Simulation summary

At the GW (G₀W₀@r²SCAN) level, rhombohedral Hg₂Zn₃Se₅ in R3m shows a calculated electronic band gap of 0.59 eV.

According to r²SCAN, orthorhombic V₆Mo₃Mn₂Cr in Cmmm has a bulk elastic modulus of 240 GPa.

According to WC, Ti3Pd5 in P4/mmm (+3% biaxial strain in the (001) plane) has a mean density of states in a window of roughly ±0.2 eV centred on EF of 0.659 states/eV per atom.

According to GGA-PBEsol, orthorhombic Sc₂HfN in Immm (remark: without LO-TO splitting) has a highest-frequency Γ mode without LO–TO splitting of 513 cm^-1.

At the HLE16 level, tetragonal Ti₂Rh₂AsP in P4̄m2 (on the lattice of Zr2Rh2AsP) (remark: doubtful) shows a ⟨ε∞⟩ of 22.57 and a long-wavelength refractive index n∞ averaged over polarisation directions of 4.751.

At the HSE06 level, LiZnAsO4 in I-4 shows a calculated minimum vertical band gap of 5.534 eV.

According to MACE-MPA-0+D3(BJ) (machine-learned potential), tetragonal AgHg₂InS₄ in I4̄2m has a ΔEf of -0.34 eV atom⁻¹.

At the HSE06 level, monoclinic ScO₂ in C2/m shows a calculated minimum vertical band gap of 5.407 eV.

According to HSE06+BSE, BaGaTaO5 in C2/c has an Eb (lowest direct exciton) of 0.700 eV and a refractive index at 589 nm including excitonic effects of 2.139.

At the r²SCAN level, rhombohedral MgSiO₃ in R32 (at 2 GPa) shows a softest optical mode frequency at q = 0 (negative if unstable) of 239.5 cm^-1, a Tr(κL)/3 at room temperature of 20.44 W/m-K, a lattice thermal conductivity perpendicular to the c axis at room temperature of 18.40 W/m-K, a lattice contribution to the c-axis thermal conductivity at room temperature of 24.51 W/m-K and an average lattice thermal conductivity of the isotopically pure crystal at room temperature of 20.70 W/m-K. Experimentally, MgSiO3 (enstatite, Pbca) at ambient pressure has a thermal conductivity of 4.34 W/(m K) (293 K).

According to GGA-PBEsol, tetragonal LiAgAl₂Se₄ in I4̄ (remark: without LO-TO splitting) has a highest-frequency Γ mode without LO–TO splitting of 363 cm^-1.

At the r²SCAN level, GaSb-I shows a cell length a of 6.132 Å, a density of 5.515 g/cm³, an avg. NN distance rNN of 2.655 Å and an average distance between Sb and its 4 nearest neighbours of 2.655 Å. In the lab, it shows a = 6.095 Å (298 K) and a density of 5.614 g/cm³ (zincblende).

According to MACE-MPA-0 (machine-learned potential), 15R-SiC in R3m has a softest optical mode frequency at q = 0 (negative if unstable) of 157.1 cm^-1.

According to r²SCAN, TaHfInC in P-3m1 has a phonon-limited in-plane resistivity ρab at room temperature of 31.48 micro-ohm cm, a phonon-limited electrical resistivity ρc at room temperature of 79.60 micro-ohm cm, an electron-phonon coupling strength λ of 0.307 and an electronic MFP λe (T = 300 K) of 9.323 nm.

According to rVV10, hexagonal ZrS₂ in P6₃mc has a cell volume per atom of 23.4 Å^3/atom.

According to OFR2, Ti2Ag2InGa in P-6m2 (remark: doubtful: it includes the strain energy of another functional's geometry) has a ΔEf of -0.09 eV atom⁻¹.